Si3N4 [P63/m], cleavage on the (0001) plane, β-Si3N4-type structure, cut between atomic planes 1.45 Å apart, with Si and N outermost on both sides by PBEsol on rescaled r2SCAN geometries (remark: not checked against measurements; may depend on the slab's thickness) -> work of cleavage into two relaxed (1×1) surfaces 5.23 J/m^2
hexagonal Ru (ruthenium metal) [No. 194], cleavage along a (0001) plane doped with Al at Ru sites, 3.95 Al atoms/nm² (1 per 4 primitive surface cells), charge-neutral supercell, cleaved between atomic layers 2.13 Å apart by r2SCAN+rVV10 on r2SCAN geometries (remark: not checked against measurements) -> relaxed work of separation W_sep (both surfaces combined) 5.93 J/m^2